Computed values

Q: What does a mean-field microkinetic model on optB88-vdW//rev-vdW-DF2 (worse than guessing on published processes) give for thermal ALD of Rh on Rh(111) from Rh(acac)3, then HCOOH (doses: 10 Pa for 2 s then 100 Pa for 10 s, with 5 s purges, acac: acetylacetonate) (remark: this model missed its lab check; the model has no sink for the precursor's carbon, so any that stays limits growth; self-limited growth, with solid C favoured)?
A: The net Rh growth per cycle (300 °C) is 0.35 atoms/nm².